When a nitrogen-for-oxygen substitution in rhombohedral UO2F2 (R-3m, rhombohedral) (1 of 14 replaced) is calculated with rVV10, the M_tot per cell is 1 Bohr magnetons and the maximum site-projected spin moment is 0.427 Bohr magnetons.
We ran DFT-PBEsol on a gallium-for-vanadium substitution in palmierite-type Sr3V2O8 (1 of 4 replaced) and found that its calculated width of the largest electronic gap close to E_F is 2.948 eV and its calculated energy separation between the highest filled and lowest empty states is 0.000 eV. As measured, undoped Sr3V2O8 (rhombohedral, R-3m) has an optical gap of 3.85 eV (fundamental absorption boundary, optical absorption).
We ran rMS-RPBEl on a neutral vacancy on the arsenic sublattice (site 1 of 2) in orthorhombic Y4As3Sb (Cmmm, orthorhombic) (pure-element reservoirs, 32-atom supercell) (remark: doubtful: it includes the strain energy of another functional's geometry) and found that its E_form is 3.4 eV.
When neutral ruthenium on the molybdenum site (next to 8 Mo) in tetragonal Mo8Ru (I4/mmm, tetragonal) (Ru-rich case, periodic cell with 27 atoms) is calculated with PET-OMat-S (machine-learned potential), the E_form is 0.7 eV.
We ran DFT-r2SCAN on BaSrSH2 (C2/m) and found that its mean nearest-neighbour (NN) distance of barium for a coordination number of 4 is 2.714 Å and its mean nearest-neighbour (NN) distance of strontium for a coordination number of 4 is 2.614 Å.
When a two-dimensional (2D) nanosheet of monoclinic HfNb2Se6 (C2/m, monoclinic) (layer count 1) is calculated with rev-vdW-DF2 (remark: doubtful: it includes the strain energy of another functional's geometry), the formation enthalpy is -0.9 eV atom⁻¹.
When neutral copper on the silver site in cubic YAgCuIn (F-43m, cubic) (32-atom supercell) is calculated with DFT-r2SCAN, the average outward breathing displacement of the defect's nearest neighbours is -0.065 Å and the maximum atomic displacement in the host lattice is 0.077 Å.
When Y2PdGa (P4/mmm) is calculated with DFT (LDA) (remark: doubtful: it includes the strain energy of another functional's geometry), the formation enthalpy is -0.8 eV atom⁻¹.
When a germanium-for-aluminum substitution (site 2 of 2) in rhombohedral Al2B4N5As (R3, rhombohedral) (1 of 8 replaced) is calculated with DFT-HSE06, the calculated width of the largest electronic gap close to E_F is 3.749 eV, the calculated energy separation between the highest filled and lowest empty states is 0.000 eV, the M_tot per cell is 1 Bohr magnetons and the maximum site-projected spin moment is 0.063 Bohr magnetons.
When a (100)-oriented tetragonal Cs3PtO4 surface (I4/mmm, tetragonal) (13.5 Å slab) is calculated with DFT-r2SCAN, the electronic density of states near the Fermi level (within about 0.2 eV) is 1.434 states/eV per atom.
We ran HSE03 on the (001) surface of V2NiSi2 (C2/m) (22.8 Å film) and found that its calculated band-gap energy is 0.0 eV.
We ran DFT-PBEsol on neutral iron on the calcium site in monoclinic CaFeTaO5 (C2/c, monoclinic) (32-atom supercell) and found that its absorption edge at α = 10 μm⁻¹ is 2.330 eV, its optical reflectivity at a wavelength of 589 nm is 21.06 %, its refractive index at 589 nm is 2.649, its extinction coefficient at 589 nm is 0.328, its refractive index at 193 nm is 1.704 and its extinction coefficient at 193 nm is 1.183.
We ran SOGGA11 on a phosphorus-for-germanium substitution (site 2 of 2) in trigonal GeSi3 (P31m, trigonal) (P doping level: 5.56%) and found that its calculated energy separation between the highest filled and lowest empty states is 0.000 eV.
When tetragonal Y4Ga2N (I4/mmm, tetragonal) is calculated with DFT-PBEsol, the softest optical mode frequency at q = 0 (negative if unstable) is 85.30 cm⁻¹.
When rhombohedral Sr2Ca2Pt2Pd (R3m, rhombohedral) is calculated with DFT-r2SCAN, the V/N is 26 Å³/atom.
We ran r2SCAN+SOC on a (111)-oriented cubic Rb2ReI6 surface (Fm-3m, cubic) (6.5 Å slab) (remark: not the ground state) and found that its electron affinity is 4.3 eV.
We ran r2SCAN+rVV10 on orthorhombic Hf3CoGe2 (Pnma, orthorhombic) and found that its formation enthalpy is -0.7 eV atom⁻¹.
When monoclinic Sc4Ni2GaGe4 (C2/m, monoclinic) is calculated with SevenNet-0 (machine-learned potential), the formation enthalpy is -0.8 eV atom⁻¹.
We ran DFT-r2SCAN on a (10-10)-oriented hexagonal Mn3Cu4Ge2 surface (P-62m, hexagonal) (17.9 Å slab) and found that its work function Φ is 4.3 eV.
When the (010) surface of CuTiGe (Pnma) (3.8 Å film) is calculated with DFT-PBEsol, the γ_surf is 1.8 J m⁻².
When a (010)-oriented orthorhombic Sc3Cu surface (Immm, orthorhombic) (7.1 Å slab) is calculated with HISS (remark: doubtful: it includes the strain energy of another functional's geometry), the γ_surf is 1.2 J m⁻².
We ran DFT-PBEsol on monoclinic TiPt2Zn2 (C2/m, monoclinic) and found that its Debye temperature Θ_D from the average sound velocity is 266.2 K.
When Al substituting for Si in YPt2Si (Pnma) (1 in 8) is calculated with DFT-PBEsol, the electronic density of states near the Fermi level (within about 0.4 eV) is 0.374 states/eV per atom.
We ran BEEF-vdW on orthorhombic HfMoGe (Pnma, orthorhombic) and found that its calculated band-gap energy is 0.0 eV.